Simulation summary

rhenium at the coincidence-lattice interface of molybdenum (110) with the nitrogen-terminated (111) face of TiN, substituting on the most compressed Mo site, one solute atom per 0.98 nm², matched at 14:13 surface cells, rotated by 0.8°, TiN strained by 0.2% and -2.7% / r²SCAN (remark: not checked against measurements; an idealized interface, with no sites tried inside the TiN) / segregation energy from a substitutional site in bulk Mo (negative if bound): 0.74 eV
P impurity at the bcc-Mo Σ13(431)[-111] STGB, substituting on the most compressed Mo site, one solute atom per 1.01 nm² / r²SCAN (remark: this method missed its lab check) / segregation energy from a substitutional site in bulk Mo (negative if bound): -1.50 eV